DFT results

## Sr2BiI in P4/mmm, P2/m order with 67% unlike pairs
r2SCAN meta-GGA results
volume: 39.7 Å³ per atom

## Co2Ni3Pt3Al4 in Pm
DFT-LDA results
net moment: 0.18 μB per atom

## O8 Pb1 Zn7 in P3m1
r2SCAN meta-GGA results
lattice constant a: 6.619 Å
lattice constant c: 5.384 Å
density: 6.444 g/cm³
mean distance to the nearest neighbour: 1.996 Å
shortest distance from O to its first shell of neighbours: 1.958 Å
longest distance from O to its first shell of neighbours: 2.025 Å

## S1 Sc2 Se1 Te1 in Pm
PET-OMat-S+D3(BJ) (machine-learned potential) results
shear modulus (Hill average): 22.31 GPa
Young's modulus (Hill average): 55.41 GPa
Poisson's ratio (Hill average): 0.242
longitudinal speed of sound in a polycrystal: 3.781 km/s
transverse speed of sound in a polycrystal: 2.206 km/s
elastic Debye temperature: 253.2 K

## Ag5 Hf4 Zr1 in P4/mmm
PET-OMat-S (machine-learned potential) results
volume: 19.6 Å³ per atom

## Cd3 Mg1 Se6 Zn2 in Cm
PET-OMat-S (machine-learned potential) results
lowest optical phonon at the zone centre (negative if imaginary): 37.35 cm⁻¹

## Al2 Ga1 La2 Pb1 in P6̄m2
HSEsol results
calculated band gap: 0.00 eV

## Cd1 F6 Mo1 in R3̄
DFT (PBEsol) results
density: 4.477 g/cm³
mean distance to the nearest neighbour: 1.987 Å
lattice constant a: 5.295 Å
lattice constant c: 14.77 Å
mean distance from the Cd site to its 6 nearest neighbours: 2.223 Å

## F1 H1 O1 Sr1 in P6₃mc, +4.5% shear deformation between [11̄00] and [112̄0]
DFT-LDA results
mean electron mass: 0.47 electron masses

## Bi1 Fe1 Ga2 O6 in R3
DFT (PBEsol) results
remark: not the ground state
elastic constant C33: 226.2 GPa
elastic constant C44: 57.63 GPa
largest spin moment on one atom: 3.873 μB
Poisson's ratio (Hill average): 0.327
longitudinal speed of sound in a polycrystal: 5.766 km/s
transverse speed of sound in a polycrystal: 2.925 km/s

## Co1 La2 Sn1 in Pnma
AM05 results
net moment: 0.12 μB per atom

## Cr1 Cu2 Pd5 in I4/mmm
BEEF-vdW results
remark: not the ground state
energy of formation: -0.09 eV per atom

## In1 Ta8 in I4/mmm
DFT-LDA results
calculated band gap: 0.00 eV

## Mg2SnSiN4 in I-4
MACE-MPA-0+D3(BJ) (machine-learned potential) results
volume: 12.3 Å³ per atom

## YSc2In2N5 in R3m, +1.5% uniaxial strain along [0001]
r2SCAN meta-GGA results
lattice constant a: 3.301 Å
lattice constant c: 40.34 Å
density: 6.262 g/cm³
mean distance to the nearest neighbour: 2.311 Å
shortest distance from Sc to its first shell of neighbours: 2.275 Å
longest distance from Sc to its first shell of neighbours: 2.319 Å

## Al1 Pd2 in I4/mcm
r2SCAN meta-GGA results
energy of formation: -0.70 eV per atom

## Pt2 Se3 Te3 Zr1 in P3m1
HSE06+D3(BJ) results
calculated band gap: 0.00 eV

## As2 Pb1 Sb2 Sn1 Zn2 in P1
DFT (PBEsol) results
volume: 28.6 Å³ per atom

## Au1 Cu2 Te6 in P3̄1m, keeping the Pd₂AuTe₆ lattice
DFT-LDA results
density of states within about 0.2 eV of the Fermi level: 0.494 states/eV per atom

## Ni2 Pt1 Si4 Ti1 in Pm
DFT-LDA results
remark: doubtful: it includes the strain energy of another functional's geometry
energy of formation: -0.54 eV per atom

## As4 La5 P1 in I4/mmm
PET-OMat-S (machine-learned potential) results
bulk modulus: 64 GPa

## Zr3Ir2Cu in Cmmm, -4.5% uniaxial strain along [001]
DFT (PBEsol) results
density of states within about 0.2 eV of the Fermi level: 0.727 states/eV per atom
uniaxial stress, positive in tension: -1.146 GPa

## Cl5 Mo1 O1 Rb2 in I4mm, biaxially strained by +2% in the (110) plane, cell otherwise fixed
DFT-LDA results
remark: doubtful
mean electron mass: 1.72 electron masses

## Ca4 Mg1 O6 Sr1 in C2/m
DSH results
calculated smallest direct gap: 7.006 eV
median energy of the optical transitions: 12.68 eV

## CuPt-ordered Ga₂PAs, P = 1.5 GPa
GLLB-SC results
remark: doubtful
mean electron mass: 0.15 electron masses

## Cu3 S3 Ta1 Te1 in R3m, -1% strain applied along the [11̄00] axis
rev-vdW-DF2 results
hole mass (harmonic mean over directions): 0.630 m_e

## Al3 In2 N7 Sc2 in I4/mmm, (001) in-plane biaxial strain of -0.75%
r2SCAN meta-GGA results
calculated band gap: 0.88 eV

## Pt1 Ru1 Ta2 in Cmmm
SevenNet-0 (machine-learned potential) results
bulk modulus: 168 GPa

## CH₃N₃O₂S in P1̄
r2SCAN+D3(BJ)-ATM results
remark: doubtful
hole mass (harmonic mean over directions): 4.633 m_e

## L12 PdCu₃, -0.75% strain applied along the [110] axis
r2SCAN meta-GGA results
density: 9.946 g/cm³
mean distance to the nearest neighbour: 2.581 Å
shortest distance from Pd to its first shell of neighbours: 2.581 Å
longest distance from Pd to its first shell of neighbours: 2.602 Å
mean transverse strain: 0.252 %

## Cs2SnBrCl3I2 in Aem2
PET-OMat-S (machine-learned potential) results
energy of formation: -1.43 eV per atom

## C10H6Ga2F4N4 in C2/m
rVV10 results
remark: doubtful
mean electron mass: 2.35 electron masses